Simulation summary

r2SCAN+rVV10 gives SbAsSe3 [Pnma] a mean Bader atomic volume of antimony of 24.7 Å³, a mean Bader atomic volume of arsenic of 17.5 Å³ and a mean Bader atomic volume of selenium of 29.0 Å³.

r2SCAN meta-GGA gives the La-Pt-Al compound La3Pt4Al2 [C2/m] a mean Bader atomic volume of lanthanum of 21.1 Å³, a mean Bader atomic volume of platinum of 30.1 Å³ and a mean Bader atomic volume of aluminum of 8.5 Å³.

r2SCAN+rVV10 gives the thallium strontium indium bromide TlSrIn2Br5 [Cmc2_1] a mean Bader atomic volume of thallium of 35.0 Å³, a mean Bader atomic volume of strontium of 19.4 Å³, a mean Bader atomic volume of indium of 34.1 Å³ and a mean Bader atomic volume of bromine of 41.2 Å³.

r2SCAN meta-GGA gives the Mg-In-Sn compound Mg3In2Sn3 [C2] a mean Bader atomic volume of magnesium of 8.4 Å³, a mean Bader atomic volume of indium of 32.4 Å³ and a mean Bader atomic volume of tin of 36.7 Å³.

r2SCAN meta-GGA gives Zr3Cu2Zn4 [Cccm] a mean Bader atomic volume of zirconium of 15.3 Å³, a mean Bader atomic volume of copper of 16.9 Å³ and a mean Bader atomic volume of zinc of 17.1 Å³.

r2SCAN+rVV10 predicts that Cs3CaMg2Cl9 [P-3m1] has a mean Bader atomic volume of cesium of 35.3 Å³, a mean Bader atomic volume of calcium of 12.6 Å³, a mean Bader atomic volume of magnesium of 5.6 Å³ and a mean Bader atomic volume of chlorine of 30.9 Å³.

r2SCAN meta-GGA gives CoNi8 [I4/mmm] a mean Bader atomic volume of cobalt of 10.2 Å³ and a mean Bader atomic volume of nickel of 10.6 Å³.

r2SCAN+rVV10 predicts that RbKSnSeS2 [P-1] has a mean Bader atomic volume of rubidium of 29.4 Å³, a mean Bader atomic volume of potassium of 22.3 Å³, a mean Bader atomic volume of tin of 19.6 Å³, a mean Bader atomic volume of selenium of 44.3 Å³ and a mean Bader atomic volume of sulfur of 37.7 Å³.

r2SCAN meta-GGA gives the zinc lead phosphide ZnPbP14 [Pnma] a mean Bader atomic volume of zinc of 15.4 Å³, a mean Bader atomic volume of lead of 27.7 Å³ and a mean Bader atomic volume of phosphorus of 21.4 Å³.

r2SCAN meta-GGA gives the Sr-Rh-In-Sn compound Sr2Rh4InSn3 [P-4m2] a mean Bader atomic volume of strontium of 18.9 Å³, a mean Bader atomic volume of rhodium of 23.9 Å³, a mean Bader atomic volume of indium of 20.6 Å³ and a mean Bader atomic volume of tin of 22.6 Å³.

r2SCAN meta-GGA predicts that the palladium platinum boride PdPtB [Fdd2] has a mean Bader atomic volume of palladium of 15.2 Å³, a mean Bader atomic volume of platinum of 16.5 Å³ and a mean Bader atomic volume of boron of 6.4 Å³.

r2SCAN meta-GGA gives the calcium scandium gallium oxide CaSc2GaO [P4/mmm] a mean Bader atomic volume of calcium of 12.8 Å³, a mean Bader atomic volume of scandium of 13.3 Å³, a mean Bader atomic volume of gallium of 37.0 Å³ and a mean Bader atomic volume of oxygen of 12.7 Å³.

r2SCAN meta-GGA gives the hafnium tantalum niobium carbide HfTaNb2C4 [P2/m] a mean Bader atomic volume of hafnium of 10.6 Å³, a mean Bader atomic volume of tantalum of 10.9 Å³, a mean Bader atomic volume of niobium of 11.0 Å³ and a mean Bader atomic volume of carbon of 12.1 Å³.

r2SCAN+rVV10 predicts that the Ba-Sc-Pt compound BaScPt [P4/nmm] has a mean Bader atomic volume of barium of 35.9 Å³, a mean Bader atomic volume of scandium of 12.2 Å³ and a mean Bader atomic volume of platinum of 43.8 Å³.

r2SCAN meta-GGA gives the strontium cerium neptunium nitride Sr3CeNp2N6 [C2/m] a mean Bader atomic volume of strontium of 17.5 Å³, a mean Bader atomic volume of cerium of 17.1 Å³, a mean Bader atomic volume of neptunium of 17.6 Å³ and a mean Bader atomic volume of nitrogen of 16.3 Å³.

r2SCAN+U gives BaVOF4 [Fdd2] a mean Bader atomic volume of barium of 23.6 Å³, a mean Bader atomic volume of vanadium of 7.0 Å³, a mean Bader atomic volume of oxygen of 15.1 Å³ and a mean Bader atomic volume of fluorine of 13.6 Å³.

r2SCAN meta-GGA gives La2NS [R-3m] a mean Bader atomic volume of lanthanum of 21.4 Å³, a mean Bader atomic volume of nitrogen of 17.6 Å³ and a mean Bader atomic volume of sulfur of 27.1 Å³.

r2SCAN+U gives Li2PuMo2O10 [P-1] a mean Bader atomic volume of lithium of 3.3 Å³, a mean Bader atomic volume of plutonium of 14.7 Å³, a mean Bader atomic volume of molybdenum of 10.8 Å³ and a mean Bader atomic volume of oxygen of 18.0 Å³.

r2SCAN+rVV10 gives K2Ge3As3 [Pnnm] a mean Bader atomic volume of potassium of 22.6 Å³, a mean Bader atomic volume of germanium of 23.4 Å³ and a mean Bader atomic volume of arsenic of 33.6 Å³.

r2SCAN meta-GGA gives La3Fe2Si2N3 [I4/mmm] a mean Bader atomic volume of lanthanum of 19.8 Å³, a mean Bader atomic volume of iron of 13.6 Å³, a mean Bader atomic volume of silicon of 13.7 Å³ and a mean Bader atomic volume of nitrogen of 16.1 Å³.

r2SCAN meta-GGA predicts that the potassium praseodymium chromium oxide KPrCr2O8 [P-3m1] has a mean Bader atomic volume of potassium of 20.5 Å³, a mean Bader atomic volume of praseodymium of 18.6 Å³, a mean Bader atomic volume of chromium of 7.3 Å³ and a mean Bader atomic volume of oxygen of 19.3 Å³.

r2SCAN meta-GGA predicts that Ca3P4O13 [C2/c] has a mean Bader atomic volume of calcium of 12.3 Å³, a mean Bader atomic volume of phosphorus of 2.8 Å³ and a mean Bader atomic volume of oxygen of 15.4 Å³.

r2SCAN meta-GGA predicts that Sc2TeSe [R-3m] has a mean Bader atomic volume of scandium of 12.1 Å³, a mean Bader atomic volume of tellurium of 37.4 Å³ and a mean Bader atomic volume of selenium of 29.8 Å³.

r2SCAN meta-GGA gives the Cr-Ga-Al compound Cr6GaAl [Pm-3] a mean Bader atomic volume of chromium of 14.1 Å³, a mean Bader atomic volume of gallium of 17.4 Å³ and a mean Bader atomic volume of aluminum of 13.7 Å³.